{"formula": "amorphous HfO2 film surface with an areal OH density of 6.7/nm²", "case": "reaction O-H* + HfCl4 → O-HfCl3* + HCl at a full inhibitor layer of butylamine (bound by BuNH2 + OH* → C4H10N* + H2O; 4.2 per nm²), supercell area 1.19 nm², p_gas = 10 Pa", "xc": "transition-state theory on ωB97M-V//r2SCAN+rVV10", "remark": "not checked against measurements; from a constrained structure, not a true saddle; one patch of a glass that a learned potential made; the top may be a constrained point on the way into the layer; with estimated vibrations", "lg(r_net / s⁻¹) per site, competing pathways excluded, T = 150 °C": 4.1, "lg(r_net / s⁻¹) per site, competing pathways excluded, T = 250 °C": 3.5, "lg(r_net / s⁻¹) per site, competing pathways excluded, T = 350 °C": 2.9}
{"formula": "amorphous Al2O3 film surface with an areal OH density of 7.2/nm²", "case": "reaction O-[C4H12NSi]* + MoCl5 → O-MoCl4* + [C4H12NSi]Cl at a full inhibitor layer of bis(dimethylamino)dimethylsilane (bound by SiMe2(NMe2)2 + H* → SiC4H12N* + C2H7N; 1.8 per nm²), supercell area 1.11 nm², p_gas = 10 Pa", "xc": "transition-state theory on optB88-vdW//r2SCAN+rVV10", "remark": "not checked against measurements; an unconfirmed saddle; one patch of a glass that a learned potential made; other bonds change too; the slab has a lower form; with estimated vibrations", "lg(r_net / s⁻¹) per site, competing pathways excluded, T = 250 °C": -4.2, "lg(r_net / s⁻¹) per site, competing pathways excluded, T = 400 °C": -3.5, "lg(r_net / s⁻¹) per site, competing pathways excluded, T = 550 °C": -3.1}
{"formula": "OH-terminated disordered RuO2 layer on Ru(0001) at 3.8 OH/nm², modelling native ruthenium oxide", "case": "reaction O-H* + HfCl4 → O-HfCl3* + HCl at a full inhibitor layer of butanethiol (bound by BuSH + OH* → C4H9S* + H2O; 3.8 per nm²), less one molecule per cell,, supercell area 1.57 nm², p_gas = 10 Pa", "xc": "transition-state theory on optB88-vdW//r2SCAN+rVV10", "remark": "not checked against measurements; its electronic state is in doubt; one patch of a glass that a learned potential made; the reference layer relaxed to a lower form; with estimated vibrations", "lg(r_net / s⁻¹) per site, competing pathways excluded, T = 150 °C": 1.5, "lg(r_net / s⁻¹) per site, competing pathways excluded, T = 250 °C": 3.2, "lg(r_net / s⁻¹) per site, competing pathways excluded, T = 350 °C": 2.7}
{"formula": "Rh(111) (clean surface)", "case": "reaction HfCl4 → HfCl3* + Cl* at a full inhibitor layer of (dimethylamino)trimethylsilane (bound by SiMe3(NMe2) → SiC5H14N* + ½ H2; 2.0 per nm²), supercell area 0.99 nm², p_gas = 10 Pa", "xc": "transition-state theory on r2SCAN+rVV10", "remark": "not checked against measurements; from a constrained structure, not a true saddle; r2SCAN+rVV10's magnetism here may be an artefact; the inhibitors move aside, over an unknown barrier; the product can fall back, so it assumes a further step that takes 1 s; the rate leaves out the wait in a deeper state, so may be far too fast; the top may be a constrained point on the way into the layer; with estimated vibrations", "lg(r_net / s⁻¹) per site, competing pathways excluded, T = 150 °C": 1.2, "lg(r_net / s⁻¹) per site, competing pathways excluded, T = 250 °C": 0.4, "lg(r_net / s⁻¹) per site, competing pathways excluded, T = 350 °C": -1.5}
{"formula": "Ru(0001) (clean surface)", "case": "reaction [C3H5O]* + Ru(tmm)(CO)3 → [C3H5O]Ru(tmm)(CO)2* + CO (Ru(tmm)(CO)3 = tricarbonyl(trimethylenemethane)ruthenium) at a full inhibitor layer of acetone (bound by acetone → C3H5O* + ½ H2; 4.4 per nm²), supercell area 1.57 nm², p_gas = 10 Pa", "xc": "transition-state theory on r2SCAN+rVV10", "remark": "not checked against measurements; from a constrained structure, not a true saddle; the final products' energy is unknown; with estimated vibrations", "lg(r_net / s⁻¹) per site, competing pathways excluded, T = 150 °C": -21.6, "lg(r_net / s⁻¹) per site, competing pathways excluded, T = 250 °C": -17.7, "lg(r_net / s⁻¹) per site, competing pathways excluded, T = 350 °C": -15.0}
{"formula": "Mo(110) (clean surface)", "case": "reaction MoCl5 → MoCl4* + Cl* at a full inhibitor layer of phenylphosphonic acid (bound by PhPO3H2 → PC6H6O3* + ½ H2; 2.0 per nm²), less one molecule per cell,, supercell area 1.54 nm², p_gas = 10 Pa", "xc": "transition-state theory on rev-vdW-DF2//r2SCAN+rVV10", "remark": "not checked against measurements; its electronic state is in doubt; the product can fall back, so it assumes a further step that takes 1 s; with estimated vibrations", "lg(r_net / s⁻¹) per site, competing pathways excluded, T = 250 °C": -0.7, "lg(r_net / s⁻¹) per site, competing pathways excluded, T = 400 °C": -0.5, "lg(r_net / s⁻¹) per site, competing pathways excluded, T = 550 °C": -0.4}
{"formula": "Cu(111) (clean surface)", "case": "reaction NiCp2 → C10H9Ni* + H* (by C-H scission; NiCp2 = bis(cyclopentadienyl)nickel) at a full inhibitor layer of aniline (bound by aniline → C6H6N* + ½ H2; 5.4 per nm²), less one molecule per cell,, supercell area 1.48 nm², p_gas = 10 Pa", "xc": "transition-state theory on optB88-vdW//r2SCAN+rVV10", "remark": "not checked against measurements; assumes that the H is carried off; with estimated vibrations", "lg(r_net / s⁻¹) per site, competing pathways excluded, T = 150 °C": -28.4, "lg(r_net / s⁻¹) per site, competing pathways excluded, T = 250 °C": -22.9, "lg(r_net / s⁻¹) per site, competing pathways excluded, T = 350 °C": -19.1}
{"formula": "clean TiN(100) surface", "case": "reaction CCTBA → Co2(CO)6* + C6H10* (CCTBA = dicobalt hexacarbonyl tert-butylacetylene) at a full inhibitor layer of aniline (bound by aniline → C6H6N* + ½ H2; 4.5 per nm²), supercell area 1.78 nm², p_gas = 10 Pa", "xc": "transition-state theory on optB88-vdW//r2SCAN+rVV10", "remark": "not checked against measurements; a surface atom is drawn up, over an unknown barrier; from a constrained structure, not a true saddle; its electronic state is in doubt; the final products' energy is unknown; the inhibitors move aside, over an unknown barrier; with estimated vibrations", "lg(r_net / s⁻¹) per site, competing pathways excluded, T = 150 °C": -57.5, "lg(r_net / s⁻¹) per site, competing pathways excluded, T = 250 °C": -47.0, "lg(r_net / s⁻¹) per site, competing pathways excluded, T = 350 °C": -39.7}
{"formula": "W(110) (clean surface)", "case": "reaction C4H4N* + H2 → pyrrole + H* at a full inhibitor layer of pyrrole (bound by pyrrole → C4H4N* + ½ H2; 4.7 per nm²), supercell area 1.48 nm², p_gas = 10 Pa", "xc": "transition-state theory on r2SCAN+rVV10", "remark": "this method missed its lab check on layers' densities and losses; a barrierless path may exist; a lower path may exist; the loss may only thin the layer; the saddle may be that of another motion", "lg(r_net / s⁻¹) per site, competing pathways excluded, T = 150 °C": -6.9, "lg(r_net / s⁻¹) per site, competing pathways excluded, T = 250 °C": -4.9, "lg(r_net / s⁻¹) per site, competing pathways excluded, T = 350 °C": -3.5, "lg(r_net / s⁻¹) per site, competing pathways excluded, T = 450 °C": -2.6}
{"formula": "Co(0001) (clean surface)", "case": "reaction CoCp(CO)2 → C7H4CoO2* + H* (by C-H scission; CoCp(CO)2 = dicarbonyl(cyclopentadienyl)cobalt), supercell area 0.84 nm², p_gas = 10 Pa", "xc": "transition-state theory on r2SCAN+rVV10", "remark": "this method missed its lab check on sticking probabilities; assumes that the H is carried off; other bonds change too; with estimated vibrations", "lg(r_net / s⁻¹) per site, competing pathways excluded, T = 150 °C": 2.5, "lg(r_net / s⁻¹) per site, competing pathways excluded, T = 250 °C": 4.1, "lg(r_net / s⁻¹) per site, competing pathways excluded, T = 350 °C": 4.2, "lg(r_net / s⁻¹) per site, competing pathways excluded, T = 450 °C": 4.2}
{"formula": "amorphous SiO2 film surface with an areal OH density of 4.1/nm²", "case": "reaction RuCpEt(CO)2 → Ru(C5H5)Et(CO)* + CO (RuCpEt(CO)2 = dicarbonyl(cyclopentadienyl)(ethyl)ruthenium) at a full inhibitor layer of acetic acid (bound by AcOH + OH* → C2H3O2* + H2O; 3.4 per nm²), supercell area 1.45 nm², p_gas = 10 Pa", "xc": "transition-state theory on ωB97M-V//r2SCAN+rVV10", "remark": "not checked against measurements; an unconfirmed saddle; one patch of a glass that a learned potential made; the separated products may be too high; the slab has a lower form; with estimated vibrations", "lg(r_net / s⁻¹) per site, competing pathways excluded, T = 150 °C": -16.2, "lg(r_net / s⁻¹) per site, competing pathways excluded, T = 250 °C": -13.3, "lg(r_net / s⁻¹) per site, competing pathways excluded, T = 350 °C": -11.3}
{"formula": "Pt(111) (clean surface)", "case": "reaction [C4H7O]* + Ru(tmm)(CO)3 → [C4H7O]Ru(tmm)(CO)2* + CO (Ru(tmm)(CO)3 = tricarbonyl(trimethylenemethane)ruthenium) at a full inhibitor layer of butanal (bound by butanal → C4H7O* + ½ H2; 5.4 per nm²), supercell area 1.67 nm², p_gas = 10 Pa", "xc": "transition-state theory on r2SCAN+rVV10", "remark": "not checked against measurements; from a constrained structure, not a true saddle; the final products' energy is unknown; the reference layer relaxed to a lower form; with estimated vibrations", "lg(r_net / s⁻¹) per site, competing pathways excluded, T = 150 °C": -47.4, "lg(r_net / s⁻¹) per site, competing pathways excluded, T = 250 °C": -38.7, "lg(r_net / s⁻¹) per site, competing pathways excluded, T = 350 °C": -32.8}
{"formula": "amorphous Si3N4 slab terminated by F (4.3 per nm²) and NH (4.3 per nm²)", "case": "reaction Ru(dmbd)(CO)3 → Ru(dmbd)(CO)2* + CO (Ru(dmbd)(CO)3 = tricarbonyl(2,3-dimethylbutadiene)ruthenium), supercell area 1.16 nm², p_gas = 10 Pa", "xc": "transition-state theory on HSE06-D3(BJ)//r2SCAN+rVV10", "remark": "r2SCAN+rVV10 missed its lab check on sticking probabilities; a higher saddle may lie on the way; an unconfirmed saddle; an upper limit; its edge-sharing tetrahedra may be unusually reactive; one patch of a glass that a learned potential made; the slab has a lower form", "lg(r_net / s⁻¹) per site, competing pathways excluded, T = 150 °C": -11.8, "lg(r_net / s⁻¹) per site, competing pathways excluded, T = 250 °C": -9.6, "lg(r_net / s⁻¹) per site, competing pathways excluded, T = 350 °C": -8.2, "lg(r_net / s⁻¹) per site, competing pathways excluded, T = 450 °C": -7.1}
{"formula": "H-passivated Si(100)-2×1 with each dimer atom bonded to one H", "case": "reaction Ru(acac)2(CO)2 → Ru(acac)(CO)2* + acac* (opening one of the surface's Si-Si bonds; Ru(acac)2(CO)2 = bis(acetylacetonato)dicarbonylruthenium), supercell area 2.36 nm², p_gas = 10 Pa", "xc": "transition-state theory on HSE06-D3(BJ)//r2SCAN+rVV10", "remark": "r2SCAN+rVV10 missed its lab check on sticking probabilities; a higher saddle may lie on the way; a lower path may exist; other bonds change too; the product can fall back, so it assumes a further step that takes 1 s; the saddle may be that of another motion; with estimated vibrations", "lg(r_net / s⁻¹) per site, competing pathways excluded, T = 150 °C": -16.8, "lg(r_net / s⁻¹) per site, competing pathways excluded, T = 250 °C": -16.5, "lg(r_net / s⁻¹) per site, competing pathways excluded, T = 350 °C": -16.2, "lg(r_net / s⁻¹) per site, competing pathways excluded, T = 450 °C": -16.0}
{"formula": "amorphous WO3 with 4.1 OH per nm² (a model of tungsten's native oxide), carrying the product of O-H* + Ru(dmbd)(CO)3 → O-Ru(CO)3(dmbd·H)*", "case": "reaction Ru(CO)3(dmbd·H)* + H2 → Ru(CO)2(dmbd·H)(H2)* + CO, supercell area 1.46 nm², p_gas = 10 Pa", "xc": "transition-state theory on rev-vdW-DF2//r2SCAN+rVV10", "remark": "not checked against measurements; one patch of a glass that a learned potential made; the ligand could probably leave far faster unaided; the saddle may be that of another motion; with estimated vibrations", "lg(r_net / s⁻¹) per site, competing pathways excluded, T = 150 °C": -9.6, "lg(r_net / s⁻¹) per site, competing pathways excluded, T = 250 °C": -6.5, "lg(r_net / s⁻¹) per site, competing pathways excluded, T = 350 °C": -4.5, "lg(r_net / s⁻¹) per site, competing pathways excluded, T = 450 °C": -3.0}
{"formula": "bare NiSi(010) slab cut from the Pnma cell with b as its shortest edge", "case": "reaction Ru(EtCp)2 → Ru(EtCp)* + EtCp* (Ru(EtCp)2 = bis(ethylcyclopentadienyl)ruthenium) at a full inhibitor layer of aniline (bound by aniline → C6H6N* + H*; 2.7 per nm²), less one molecule per cell,, supercell area 1.13 nm², p_gas = 10 Pa", "xc": "transition-state theory on r2SCAN+rVV10", "remark": "not checked against measurements; crowded by its periodic images; from a constrained structure, not a true saddle; the slab has a lower form; with estimated vibrations", "lg(r_net / s⁻¹) per site, competing pathways excluded, T = 150 °C": 0.1, "lg(r_net / s⁻¹) per site, competing pathways excluded, T = 250 °C": -0.1, "lg(r_net / s⁻¹) per site, competing pathways excluded, T = 350 °C": -0.5}
{"formula": "amorphous MoO3 with 4.1 OH per nm² (a model of molybdenum's native oxide), carrying the product of MoOCl4 → MoOCl3* + Cl*", "case": "reaction MoOCl3* + H2 → MoHOCl2* + HCl, supercell area 1.46 nm², p_gas = 10 Pa", "xc": "transition-state theory on optB88-vdW//r2SCAN+rVV10", "remark": "not checked against measurements; a higher saddle may lie on the way; a lower path may exist; one patch of a glass that a learned potential made; the precursor's own reaction is doubtful", "lg(r_net / s⁻¹) per site, competing pathways excluded, T = 150 °C": -14.9, "lg(r_net / s⁻¹) per site, competing pathways excluded, T = 250 °C": -11.6, "lg(r_net / s⁻¹) per site, competing pathways excluded, T = 350 °C": -9.3, "lg(r_net / s⁻¹) per site, competing pathways excluded, T = 450 °C": -7.7}
{"formula": "(2×1)-reconstructed Si0.5Ge0.5(100) with each dimer atom capped by one Cl", "case": "reaction PH2(tBu) → PH(tBu)* + H* (PH2(tBu) = (tert-butyl)phosphine), supercell area 1.22 nm², p_gas = 10 Pa", "xc": "transition-state theory on rev-vdW-DF2//r2SCAN+rVV10", "remark": "this method missed its lab check on sticking probabilities; a lower, reacted state exists; one random arrangement of the alloy; the product can fall back, so it assumes a further step that takes 1 s; with estimated vibrations", "lg(r_net / s⁻¹) per site, competing pathways excluded, T = 150 °C": -17.6, "lg(r_net / s⁻¹) per site, competing pathways excluded, T = 250 °C": -16.7, "lg(r_net / s⁻¹) per site, competing pathways excluded, T = 350 °C": -16.1, "lg(r_net / s⁻¹) per site, competing pathways excluded, T = 450 °C": -15.7}
{"formula": "Co native oxide surface model: wurtzite CoO(0001), 5.7 OH/nm², all bridging", "case": "reaction C4H9S* + H2O → BuSH + OH* at a full inhibitor layer of butanethiol (bound by BuSH + OH* → C4H9S* + H2O; 5.7 per nm²), supercell area 1.40 nm², p_gas = 10 Pa", "xc": "transition-state theory on HSE06-D3(BJ)//r2SCAN+rVV10", "remark": "r2SCAN+rVV10 missed its lab check on layers' densities and losses; includes a rearrangement of the surface; may be too slow, as its settled product isn't used", "lg(r_net / s⁻¹) per site, competing pathways excluded, T = 150 °C": -11.1, "lg(r_net / s⁻¹) per site, competing pathways excluded, T = 250 °C": -7.7, "lg(r_net / s⁻¹) per site, competing pathways excluded, T = 350 °C": -5.4, "lg(r_net / s⁻¹) per site, competing pathways excluded, T = 450 °C": -3.8}
{"formula": "Cu2O(100) with 5.6 bridging OH per nm² (a model of copper's native oxide)", "case": "reaction C2H5O* + H2O → EtOH + OH* at a full inhibitor layer of ethanol (bound by EtOH + OH* → C2H5O* + H2O; 5.6 per nm²), 1.43 nm² cell, gas at 10 Pa", "xc": "transition-state theory on optB88-vdW//r2SCAN+rVV10", "remark": "r2SCAN+rVV10 missed its lab check on layers' densities and losses", "lg(r_net / s⁻¹) per site, competing pathways excluded, T = 150 °C": -7.7, "lg(r_net / s⁻¹) per site, competing pathways excluded, T = 250 °C": -6.1, "lg(r_net / s⁻¹) per site, competing pathways excluded, T = 350 °C": -4.9, "lg(r_net / s⁻¹) per site, competing pathways excluded, T = 450 °C": -4.1}